WMoSSe₃ [P3m1], neutral Se vacancy (V_Se) (site 2 of 3), cell size N_atoms = 24 | PBE+D3(BJ) | mean outward shift of the defect site's first shell of neighbours: -0.065 Å | largest shift of a host atom: 0.079 Å
Ga₃AlAs₄ [P3m1], neutral Ga on the Al site (Ga_Al), cell size N_atoms = 32 | PBEsol | mean outward shift of the defect site's first shell of neighbours: 0.006 Å | largest shift of a host atom: 0.010 Å